Calculated properties

Calculations on Ti7ZrBa8O24 (space group I4mm) with r2SCANh, of the electrons alone, at long wavelengths yield a refractive index anisotropy (Δn) of 0.096 and a refractive index n of 2.240.

Calculations on Pd4AuB (space group C2/m) with anisotropic Eliashberg theory in r2SCAN yield an anisotropic Migdal–Eliashberg critical temperature Tc calculated with r²SCAN of 0.0 K.